* Sr2Au6Ga3 in R-3c: r²SCAN formation energy -0.60 eV per atom
* HfFe6Ga6 in Immm, (010) face: r²SCAN surface energy 1.74 J/m²
* Ba3NiRuOsO9 in P-3m1: r²SCAN net magnetic moment 0.00 μB per atom
* δ′-Ti2N in I41/amd: PBEsol+DMFT at 600 K, paramagnetic mass enhancement by DMFT 1.19, electronic heat capacity coefficient γ by DMFT, per formula unit 3.7 mJ/(mol K²), instantaneous local moment by DMFT 1.556 μB, lasting local moment by DMFT 0.06 μB, paramagnet's gap by DMFT 0.0 eV
* LiNb2O5 in Cmcm, (021) surface: r²SCAN work function 2.25 eV
* CdP2 in Pna21: r²SCAN density 4.13 g/cm³, energy above competing phases -45 meV/atom, cohesive energy 2.82 eV/atom [lab value: density 4.18 g/cm³ (α, single crystal, X-ray)]
* MgNiAs2O6 in P1: r²SCAN+U calculated least direct gap 3.42 eV
* Th2PbC2 in C2/c: r²SCAN formation energy -0.47 eV per atom